Compound & Symmetry & Case & Method & Remark & Result \\
\hline
LiNa$_{4}$O$_{5}$Sb & Cm, No. 8 & - & MACE-MPA-0 (machine-learned potential) & - & bulk modulus 56 GPa \\
I$_{6}$Na$_{2}$Tc & R$\bar{3}$, No. 148 & Te$_{\mathrm{I}}$, 1-in-24 replacement & r²SCAN & doubtful: it includes the strain energy of another functional's geometry & ΔE$_{sub}$ 0.68 eV \\
Se$_{3}$Sn$_{2}$Sr & P$\bar{3}$m1, No. 164 & - & OFR2 & doubtful: it includes the strain energy of another functional's geometry & ΔE$_{f}$ -0.97 eV/atom \\
In$_{2}$STe & Pmn2$_{1}$, No. 31 & (1 1 0)-oriented surface, 6.3 Å thick film & r²SCAN & - & surface energy σ 0.14 J m-2 \\
Cd$_{2}$CsKSb$_{2}$ & P$\bar{3}$m1, No. 164 & (11$\bar{2}$0)-oriented surface, 9.6 Å thick film & r²SCAN & - & conduction band minimum below the vacuum level 2.65 eV \\
Ba3IrC3N3 & P63/m & (0001) surface, 11.4 Å film & N12-SX & - & E$_{vac}$ − E$_{VBM}$ 1.90 eV \\
Ti2TaSi6 & C222 & (001) surface, 13.1 Å film & PET-OMat-S (machine-learned potential) & - & surface energy σ 1.63 J m-2 \\
MoS$_{3}$TeW & R3m, No. 160 & Vac$_{\mathrm{Te}}^{0}$, supercell size: 54 atoms & rVV10 & - & calculated maximum gap around the Fermi energy 0.377 eV; calculated energy gap between occupied and unoccupied states 0.377 eV \\
Sc$_{6}$SeSi$_{2}$Te$_{3}$ & P$\bar{1}$, No. 2 & Vac$_{\mathrm{Te}}^{0}$ (site 2 of 2), supercell size: 36 atoms & r²SCAN & - & electronic density of states near the Fermi level (within about 0.4 eV) 0.428 states/eV per atom \\
CoGaV$_{2}$ & P4/mmm, No. 123 & - & GGA-PBEsol & - & electronic density of states near the Fermi level (within about 0.4 eV) 1.099 states/eV per atom \\
BeCdSe$_{2}$ & Pmc2$_{1}$, No. 26 & As$_{\mathrm{Se}}$ (site 1 of 2), 1-in-16 replacement & r²SCAN & - & ΔE$_{sub}$ 2.36 eV \\
Mo$_{3}$NbS$_{8}$ & - & Vac$_{\mathrm{Mo}}^{0}$ (site 2 of 3) in a sheet, supercell size: 36 atoms & r²SCAN & - & vertical distance between the top and bottom atoms 3.122 Å; mean radial shift ⟨Δr⟩ of the defect's first neighbours (negative if inward) 0.064 Å; maximum displacement of a host atom from its unrelaxed position 0.089 Å \\